Calculated properties

Compound	Symmetry	System	Theory	Result
AgCu2I4	P-42m, No. 111	biaxial ε∥ = +2%, (110) plane	GGA-PBEsol	volume 31.9 Å³/atom
KNaCdSnS4	I-4	+0.75% shear strain between [100] and [001]	HSE	mean distance to the nearest neighbour 2.562 Å; shortest distance from Na to its first shell of neighbours 2.798 Å; longest distance from Na to its first shell of neighbours 2.803 Å